Computed values

Crystal & Space group & System & Functional & Remark & Result \\
\hline
near-surface outward diffusion of atomic S in the Si-terminated CoSi$_{2}$(111) slab & - & 2.0 S atoms/nm², from its most stable site 2.58 to 5.16 Å deep to that up to 2.58 Å deep & RPBE on rescaled rev-vdW-DF2 geometries & not checked against measurements; the thin clean slab is slightly more stable with its upper planes slid; metastable, as a structure with a displaced host atom lies over 1 eV lower; the saddle leads to a state with a displaced host atom; not the effective barrier, as the route passes a lower minimum that would trap the atom & saddle-point energy relative to the initial site, ZPE not included 0.18 eV \\
the gas-phase reaction CH3CH2NCH2 → C2H5 + CH2N & - & - & ωB97M(2)//PBE0-D3(BJ) & - & ΔH$_{rxn}$ at 298 K 311.5 kJ mol⁻¹ \\
adsorbed Nb3 cluster on the basal plane of monolayer 1T-SnS$_{2}$ & - & lowest form found, including any reaction with the surface & DFT-PBEsol & the same calculation in r2SCAN+rVV10 missed its lab check; it reacts with the surface, and a lower structure may well be missing & per-atom dissociation energy of the supported cluster into isolated adatoms 1.20 eV; energy per metal atom referenced to the bulk phase of the metal -0.35 eV \\
GaN & P63mc & F on N's site at the perfect basal screw dislocation, Burgers vector 1/3⟨11-20⟩, line along ⟨11-20⟩, core structure: shuffle set, in the middle of a six-membered ring, one defect per 12.7 Å of line & DFT (r2SCAN) & this method missed its lab check in Si & dislocation binding energy for a Fermi level 0.16 eV above the valence band maximum, positive if attractive 1.40 eV; dislocation binding energy for a Fermi level 2.15 eV above the valence band maximum, positive if attractive 2.62 eV \\
hydroxylated monoclinic HfO2(-111), with 2.3 terminal OH and 2.3 bridging OH per nm² & - & O atom (bonded to C, and to Hf of the surface; accepting an H bond from O) of intact adsorbed 2,2,6,6-tetramethyl-3,5-heptanedione (enol), coverage 0.57 per nm² & PBEsol ΔSCF on r²SCAN+rVV10 geometries & its lab check passed, but had no case like this; at best metastable, as a reacted form is lower & O 1s binding energy (referenced to the vacuum level of the adsorbate-free surface, calibrated to one measured line) 537.39 eV; O 1s relative binding energy (substrate line set to zero) 2.04 eV \\
gaseous Mo(NtBu)(NMe2)2 & - & name: (tert-butylimido)bis(dimethylamido)molybdenum & G0W0@ωB97X-D3(BJ)//ωB97X-D3(BJ) & not checked against measurements; a ground state's spin is unsure & electron binding energy of occupied level 1, numbered downward from the highest with degenerate levels taken together 5.7 eV; electron binding energy of occupied level 2, numbered downward from the highest with degenerate levels taken together 8.1 eV; electron binding energy of occupied level 3, numbered downward from the highest with degenerate levels taken together 8.9 eV; electron binding energy of occupied level 4, numbered downward from the highest with degenerate levels taken together 9.1 eV; electron binding energy of occupied level 5, numbered downward from the highest with degenerate levels taken together 9.5 eV; electron binding energy of occupied level 6, numbered downward from the highest with degenerate levels taken together 11.4 eV \\
reaction of TaBr$_{4}$Cl with HCl to form TaBr$_{3}$Cl$_{2}$ and HBr in the gas phase & - & - & ωB97X-D3(BJ) & - & reaction entropy change ΔS at 298 K and a pressure of 1 bar -3.0 J/(mol K); ZPE contribution to the enthalpy of reaction -0.6 kJ mol⁻¹ \\
amorphous In-Ga-Zn-O (In:Ga:Zn = 1:1:2) & - & Zn atom (bonded to 5 O; to 4 O without the defect; 3.70 Å from the defect) at an O vacancy holding one H (charge -1; as H on metal; the missing O was bonded to 1 Ga and 2 Zn; nearest metals Zn at 1.6 Å, Ga at 1.7 Å, Zn at 2.1 Å, Zn at 3.2 Å and Ga at 3.3 Å) & LAK on r²SCAN geometries & such values missed their lab check; a learned potential made the glass; it may ionize in a larger cell; metals trap two of the electrons, and in HSE06 such forms are almost never as stable as charge +1 & electric quadrupole interaction constant C_Q(⁶⁷Zn) 9.5 MHz \\
TaN & P$\bar{6}$m2, #187 & La diffusion by exchange with a vacancy, on Ta's site, paired with a vacancy of Ta & RPBE on r²SCAN geometries & the same calculation in r2SCAN missed its lab check; may not be converged with the cell's size; a structure wasn't relaxed in its final electronic state & activation energy of diffusion at a fixed vacancy concentration 2.26 eV \\
reaction Ru(cymene)(tmm)* → Ru(CH2C(CH)CH2)(cymene)* + H* on Ru(0001) precovered with 3.8 NH per nm² & - & 1.59 nm² cell, cymene: p-cymene, tmm: trimethylenemethane & rev-vdW-DF2 & this method missed its lab check on clean surfaces' barriers & E$_{a}$ from the adsorbed reactant 0.49 eV \\
α-Al$_{2}$O$_{3}$ & R$\bar{3}$c, #167 & complex formed by a substitutional La impurity at the Al site and a substitutional Si impurity at the Al site, charge 0, spin 1/2, about C1 symmetry, nucleus: O with 1 Si at 1.72 Å and 3 Al at 1.92 to 2.09 Å, 1.72 Å from the atom with the most spin & DD-PBE0 on HSE06 geometries & this charge is never the stable one; the sign means little, as η is near 1 & ¹⁷O quadrupole coupling constant 3.09 MHz \\
polar orthorhombic (Pca21) HfO2 with La on 9.38% of the cation sites and V on 9.38% of the cation sites & - & stress-free, one quasi-random Hf26La3V3O64 cell, lowest unconstrained path found for polarization reversal in 32 formula units & DFT (LDA) & not checked against measurements; the polar phase is strongly distorted; the path passes a structure below both polar states & polarisation switching barrier 26.9 meV per formula unit \\